Simulation summary

DFT-r2SCAN predicts that Lu5Pt3 (P63/mcm) has an electrons per atom (filled shells, Lu 5d) of 2.1, a band centre from the Fermi level (filled shells, Lu 5d) of -2.63 eV, an electrons per atom (filled shells, Lu 4f) of 14, a band centre from the Fermi level (filled shells, Lu 4f) of -5.12 eV, an electrons per atom (filled shells, Pt 5d) of 8.9 and a band centre from the Fermi level (filled shells, Pt 5d) of -3.85 eV.
DFT-r2SCAN gives AlGaPd6Ba2 (R-3m) an electrons per atom (filled shells, Ga 4p) of 2.3, a band centre from the Fermi level (filled shells, Ga 4p) of -2.46 eV, an electrons per atom (filled shells, Al 3p) of 2.1 and a band centre from the Fermi level (filled shells, Al 3p) of -2.95 eV.
r²SCAN+rVV10 gives C16H12Cl3NO4 (P1) an electrons per atom (filled shells, C 2p) of 2.7, a band centre from the valence band top (filled shells, C 2p) of -4.81 eV, an electrons per atom (filled shells, H 1s) of 0.7, a band centre from the valence band top (filled shells, H 1s) of -5.60 eV, an electrons per atom (filled shells, O 2p) of 4.4 and a band centre from the valence band top (filled shells, O 2p) of -3.70 eV.
r²SCAN+rVV10 gives InAg2TlSe4 (I-4) an electrons per atom (filled shells, Tl 6s) of 1.3, a band centre from the Fermi level (filled shells, Tl 6s) of -6.68 eV, an electrons per atom (filled shells, Tl 6p) of 1.5, an electrons per atom (filled shells, Ag 4d) of 9.8, a band centre from the Fermi level (filled shells, Ag 4d) of -3.39 eV and an electrons per atom (filled shells, In 5s) of 1.0.